First-principles data

When the (11-20) surface of BaTiF6 (space group R-3m) (11.1 Å film) is calculated with DFT (r2SCAN), the electron affinity is 4.57 eV.